When the recoil ejection of SiCl from the surface of initially bare Si(100), with buckled dimers (p(2×2)), then modified (added Cl: 6.8 per nm²) (kick along the outward normal to the group SiCl as a whole, which has 3 Si-Si bonds to the surface and whose Si lies 1.94 Å below the highest atom, 1.18 nm² cell at 0 K, one trajectory after a recoil of 9.526 eV) is calculated with r2SCAN molecular dynamics, the magnetic moment within the SiCl's atomic spheres (at 9.72 fs) is 0.00 μB, the magnetic moment within the SiCl's atomic spheres (at 20.2 fs) is 0.00 μB, the magnetic moment within the SiCl's atomic spheres (at 33.85 fs) is 0.00 μB, the magnetic moment within the SiCl's atomic spheres (at 50.62 fs) is 0.00 μB, the magnetic moment within the SiCl's atomic spheres (at 69.29 fs) is 0.00 μB and the magnetic moment within the SiCl's atomic spheres (at 91.63 fs) is 0.00 μB.